## B2 Ba2 Fe1 O6 (space group P-1)
r2SCAN+U results
[110] hole mass: 3.5 m0
mh* at 3° from [011]: 16 m0

## B2 Ni1 O16 S4 (space group C2/c)
r2SCAN+U results
hole effective mass at 2° from the c axis: 16 m0

## Cd2 F8 U1 (space group I-42m)
r2SCAN+U results
m* of holes parallel to the (001) plane: 34 m0
mh* along c: 46 m0

## ordered Rb0.5K1.5MgSn (space group Pm)
DFT (r2SCAN) results
mh* at 5° from [10−1]: 0.65 m0
effective mass of holes in the b direction: 1.2 m0
mh* at 6° from [101]: 3.9 m0

## Ag2GeTe2Se (space group Cmc21)
r2SCAN+rVV10 results
mh* (∥ a): 0.54 m0
mh* along c: 0.94 m0
effective mass of holes in the b direction: 1.3 m0

## C18H14BrN3O2 (space group P-1)
r2SCAN+rVV10 results
effective mass of holes at 3° to the b-axis: 1.3 m0
mh* at 16° from [1−11]: 14 m0
mh* at 16° from [10−1]: 22 m0

## Co2O3 (space group R-3)
r2SCAN+U results
m* of holes parallel to the (001) plane: 4.6 m0
mh* along c: 9.6 m0

## F12 Mn3 Na1 Rb2 (space group P-1)
r2SCAN+U results
effective mass of holes at 17° to the b-axis: 3.0 m0
mh* at 13° from [11−1]: 3.6 m0

## F6 Li1 Mg1 W1 (space group P-31c)
r2SCAN+U results
m* of holes parallel to the (001) plane: 12 m0

## Li4 O8 V1 Y3 (space group C2)
r2SCAN+U results
mh* (∥ a): 21 m0
effective mass of holes in the b direction: 24 m0
mh* along c: 41 m0

## B3 In1 O9 Sr3 (space group R-3)
DFT (r2SCAN) results
m* of holes parallel to the (001) plane: 13 m0
mh* along c: 16 m0

## Pa1 Rb5 Se5 (space group C2/m)
r2SCAN+rVV10 results
effective mass of holes in the b direction: 3.6 m0
hole effective mass at 2° from the c axis: 5.0 m0
hole effective mass at 2° from the normal to the bc plane: 14 m0

## Al1 Ba2 C4 Li1 N8 (space group P212121)
DFT (r2SCAN) results
mh* (∥ a): 2.1 m0
effective mass of holes in the b direction: 2.8 m0
mh* along c: 25 m0

## Ge2 Hg1 S4 (space group I4/m)
r2SCAN+rVV10 results
m* of holes parallel to the (001) plane: 2.2 m0
mh* along c: 0.83 m0

## Cu1 Li4 Ni3 O8 (space group C2/m)
r2SCAN+U results
hole effective mass at 20° from the normal to the bc plane: 0.93 m0
effective mass of holes in the b direction: 2.2 m0
hole effective mass at 20° from the c axis: 4.2 m0

## K1 Pa1 Pt1 Te3 (space group Cmcm)
r2SCAN+rVV10 results
mh* (∥ a): 0.48 m0
mh* along c: 2.7 m0